First-principles data

According to PBE, Ag3InBi2O6 (C2/m) (remark: doubtful: the cell and its end members may not have kept one structure) has a mixing enthalpy with respect to R-3m AgInO2 and R-3m AgBiO2 of -7.409 meV per atom.